Simulation summary

r2SCAN+D3(BJ) run on Te₃As₄ in R-3m, #166, [0001] axis strained uniaxially by +1.5% finished: average volume per atom = 26.0 Å^3/atom
r2SCAN meta-GGA run on Hf₂Zr₂TiO₁₀ in R3m, #160 finished: average volume per atom = 10.5 Å^3/atom
DFT (PBEsol) run on Zr₅S₄ in I4/m, #87, under 20 GPa finished: average DOS within approximately ±0.2 eV of the Fermi level = 0.412 states/eV per atom
r2SCAN meta-GGA run on stillwellite-type lead borophosphate finished: median energy of optical transitions = 10.34 eV
WC run on Sc₂SnN₃ in P-3m1, #164 finished: average DOS within approximately ±0.2 eV of the Fermi level = 0.237 states/eV per atom
PET-MAD-S 1.6 (machine-learned potential) run on Sn₄Ge₄SeSTe₆ in P-1, #2, -1.2% (001) biaxial strain finished: energy relative to the unstrained structure = 2.272 meV per atom, average in-plane stress (tensile positive) = -1.081 GPa
r2SCAN meta-GGA run on ordered Cd₀.₇₅Hg₀.₂₅S in Amm2, #38, (010) plane strained biaxially by +1.5%, remaining dimensions unchanged finished: harmonic average of the effective mass of holes over crystal directions = 0.425 m₀, median energy of optical transitions = 5.340 eV, energy relative to the unstrained structure = 4.353 meV per atom, average in-plane stress (tensile positive) = 1.885 GPa
HSE06 hybrid DFT run on Be₃ZnS₃Te in Pm, #6 finished: computed bandgap energy = 2.05 eV
PET-OMat-S (machine-learned potential) run on Ti₂MnRh₂CoAl₂ in P-4m2, #115 finished: formation energy = -0.76 eV per atom
r2SCAN meta-GGA run on Ni₂Cu₇Sn₃ in Imm2, #44 finished: average DOS within approximately ±0.4 eV of the Fermi level = 0.344 states/eV per atom
OFR2 run on Sc₃Au₂Ga in P4/mmm, #123 finished: formation energy = -0.76 eV per atom
HSE06 hybrid DFT run on Hf₂ZrSiC₄ in P3m1, #156, P3m1 chemical order, 40% hetero-pairs finished: computed bandgap energy = 1.76 eV